Computed values

With DFT-PBEsol, we obtain for Ta<sub>2</sub>Fe<sub>3</sub>Ga (P6<sub>3</sub>/mmc) a softest optical mode frequency at q = 0 (negative if unstable) of 61.83 1/cm.
Calculations on a sulfur dopant on an arsenic site (site 6 of 6) in AlBAs<sub>2</sub> (P1) (substitution level 1/24) with DFT-PBEsol yield a total spin moment m<sub>s</sub> of the cell of 1 μ_B and a maximum site-projected spin moment of 0.260 μ_B.
Calculations on Cr<sub>2</sub>Rh<sub>3</sub>Pt<sub>4</sub>(001) surface (C2/m) (slab thickness = 15.3 Å) with PBEsol+DMFT (remark: not the ground state) yield a largest long-lived d-shell local moment in the paramagnetic state of 3.409 μ_B and a max. d-shell μ<sub>inst</sub> of 3.698 μ_B.
Calculations on Cu1 S3 Sn1 Y1 (Ama2, orthorhombic) with MACE-MPA-0 (machine-learned potential) yield a K<sub>0</sub> of 36 GPa.
With SOGGA11, we obtain for Y2RuNi3P4 (P-4m2) a density of states within about 0.4 eV of the Fermi energy of 0.459 states/eV per atom.
Calculations on an ultrathin sheet of InGeS<sub>3</sub> (P-31m) (2-layer stack) with HISS yield a calculated E<sub>g</sub> (direct) of 3.327 eV.
With DFT-PBEsol, we obtain for SrHOI (C2/m) a low-frequency dielectric constant of 7.5.
Calculations on ScIn<sub>2</sub>GaAl<sub>3</sub>N<sub>7</sub> (Cm) with DFT-HSE06 (remark: doubtful: it includes the strain energy of another functional's geometry) yield a formation energy referenced to the Cm phases of ScGa<sub>3</sub>Al<sub>3</sub>N<sub>7</sub> and ScIn<sub>3</sub>Al<sub>3</sub>N<sub>7</sub> of 3.671 meV per atom.